Calculated properties

HSE06 on r2SCAN geometries gives Ge (Fd-3m) with Ti on 1.56% of the Ge sites (6.8×10²⁰ cm⁻³) (periodic array of neutral dopants, at the undoped r2SCAN lattice, no spin-orbit coupling, conduction band edge taken at L) (remark: not checked against measurements) a second Ti d level from the bottom in the conduction band, centroid E − E_VBM of 1.74 eV, a bottom of the second-lowest titanium d level in the conduction band above the valence band edge of 1.62 eV, a top of the second-lowest Ti d sub-band lying in the conduction band relative to the valence band maximum of 1.87 eV, a percent occupancy of the second-lowest Ti d resonant level in the conduction band of 0.0 % and a Ti character of the second-lowest Ti d resonance in the conduction band of 35 %.